According to r2SCAN meta-GGA, Hf2CSn MAX phase [P63/mmc] has a density of electronic states g(E) within roughly 0.2 eV on either side of the Fermi level of 0.355 states/eV per atom.
According to DFT-LDA, InCl$_{2}$Br [#8] (remark: doubtful: it includes the strain energy of another functional's geometry) has a heat of formation of -1.25 eV per atom.
At the r2SCAN meta-GGA level, Ba$_{3}$OSe$_{2}$ [#164] (remark: without LO-TO splitting) shows a highest phonon wavenumber at q = 0 (without LO–TO splitting) of 266 cm⁻¹.
According to DD-RSH-CAM+SOC, Sn$_{2}$TiHfC$_{4}$ [#156] (-3% biaxial strain in the (11-20) plane, other dimensions held) has a theoretical VBM–CBM gap of 1.78 eV.